DFT results

With WC, we obtain for the (110) surface of Zr2OsCu (P4/mmm) (9.2 Å film) a theoretical band gap of 0.00 eV.

Calculations on the (1 0 0) face of PbFCl-type praseodymium oxychloride (4.0-Å-thick slab) with rSCAN yield a theoretical band gap of 1.07 eV.